First-principles data

compound; case; method; remark; result; experiment
rutile TiO2 with 1 Hf for Ti in 8 formula units; (110) film clamped to the lattice of IrO2, space group Cm, the ideal rutile cell's axes a ≤ b; DFT (LDA); "not checked against measurements; functionals give different space groups; for one orientation of the dopants"; "a-axis lattice constant 4.469 Å; b-axis lattice constant 4.469 Å; lattice parameter c 3.140 Å; V/f.u. 31.35 Å3; maximum angular distortion of the unit cell from 90° 0.4 deg"; -
AlN constrained to the flat-layered hexagonal structure with In (16.7% of total cations) progressively filling consecutive cation layers stacked along [0001]; unstrained Al40In8N48 supercell; DFT-PBEsol; not checked against measurements; "a-axis lattice constant 3.382 Å; lattice constant c 4.331 Å"; -
wurtzite-type AlN with lanthanum on 16.7% of the cation sites, filling adjoining basal planes sequentially; unstrained Al40La8N48 supercell; DFT (LDA); not checked against measurements; "a-axis lattice constant 3.201 Å; lattice constant c 5.243 Å"; -
AlN, layered hexagonal, buckling suppressed by constraint, In dopant on 41.7% of cation sites; zero stress, one Al28In20N48 special quasirandom structure (SQS); r2SCAN+rVV10; not checked against measurements; "a-axis lattice constant 3.464 Å; lattice constant c 4.556 Å"; -
rutile TiO2 with 2 Ti replaced by La and 1 oxygen vacancy in a supercell of 8 formula units; minimum-energy configuration among those examined, no residual stress, sp. gr. P1, rutile parent-cell axes (a ≤ b); r2SCAN+rVV10; "not checked against measurements; the rutile cell is probably only metastable; the rutile cell is partly reconstructed"; "a-axis lattice constant 5.003 Å; b-axis lattice constant 5.064 Å; lattice parameter c 3.116 Å; V/f.u. 38.43 Å3; maximum angular distortion of the unit cell from 90° 11.9 deg"; -
wurtzite-type AlN with zinc substituted on 16.7% and titanium on 16.7% of the cation sites; (0001) film, equibiaxial strain -1%, one SQS realization, cell contents Al32Zn8Ti8N48; DFT-PBEsol; not checked against measurements; "a-axis lattice constant 3.136 Å; lattice constant c 5.072 Å"; -
zinc blende AlN doped with 25% In on the cation sites; zero stress, one Al36In12N48 special quasirandom structure (SQS); DFT (LDA); not checked against measurements; a-axis lattice constant 4.486 Å; -
wurtzite ZnO with Mg on 16.7% of the cation sites; (0001) film at -1% biaxial strain, one quasi-random Zn40Mg8O48 cell; DFT-r2SCAN; not checked against measurements; "a-axis lattice constant 3.208 Å; lattice constant c 5.247 Å"; -
perovskite modification of BaSnO3; (001) layer biaxially strained by 0%, I4/mcm space group, pseudocubic a axis no longer than b; DFT (LDA); "not checked against measurements; its symmetry isn't settled"; "a-axis lattice constant 4.085 Å; b-axis lattice constant 4.085 Å; lattice parameter c 4.084 Å; V/f.u. 68.16 Å3; mean interoctahedral B–X–B bond angle 176.9 deg"; -
polar orthorhombic Hf0.25Zr0.75O2 (space group Pca2₁); zero stress, one Zr24Hf8O64 special quasirandom structure (SQS); DFT-HSE06; -; "a-axis lattice constant 5.262 Å; b lattice parameter 5.051 Å; lattice constant c 5.078 Å"; -
wurtzite-structure GaN with 16.7% of its cation sites occupied by Dy; zero stress, one Ga40Dy8N48 special quasirandom structure (SQS); r2SCAN+rVV10; not checked against measurements; "a-axis lattice constant 3.284 Å; lattice constant c 5.253 Å"; -
perovskite BaTiO3 with 2 Y for Ti and 1 O vacancy in 8 formula units; lowest arrangement found, stress-free, space group P1, pseudocubic axes a ≤ b ≤ c; DFT (LDA); not checked against measurements; "a-axis lattice constant 4.038 Å; b-axis lattice constant 4.042 Å; lattice parameter c 4.078 Å; V/f.u. 66.55 Å3; mean interoctahedral B–X–B bond angle 170.0 deg; maximum angular distortion of the unit cell from 90° 0.2 deg"; -
c-boron nitride; -; DFT-PBEsol; -; cell parameter a 3.607 Å; a = 3.615 Å (zincblende, 298 K)
perovskite (SrTiO3)_8 containing 1 substitutional Mg at Sr positions; stress-free, space group Amm2, pseudocubic axes a ≤ b ≤ c; DFT (LDA); not checked against measurements; "a-axis lattice constant 3.808 Å; b-axis lattice constant 3.875 Å; lattice parameter c 3.875 Å; V/f.u. 57.19 Å3; mean interoctahedral B–X–B bond angle 165.5 deg; maximum angular distortion of the unit cell from 90° 0.7 deg"; -
Zn0.67Mg0.33O with 2.08% cation-site Sn doping compensated by 2.08% cation-site vacancies in the layered-hexagonal (h-BN-type) phase, layers held planar; zero stress, one Zn30Mg16SnO48 special quasirandom structure (SQS); DFT-PBEsol; not checked against measurements; "a-axis lattice constant 3.445 Å; lattice constant c 4.393 Å"; -
TiO2:Al,F (rutile, 1 Al_Ti + 1 F_O in 8 f.u.); most stable structure found, monoclinic Cm, (110) film epitaxially constrained to RuO2, axes referred to ideal rutile with a ≤ b; r2SCAN+rVV10; not checked against measurements; "a-axis lattice constant 4.482 Å; b-axis lattice constant 4.482 Å; lattice parameter c 3.106 Å; V/f.u. 31.18 Å3; maximum angular distortion of the unit cell from 90° 1.3 deg"; -